Cs2ZnSi (space group Cmcm), (010) surface, 11.6 Å film | DFT-r2SCAN | surface formation energy 0.39 J m⁻²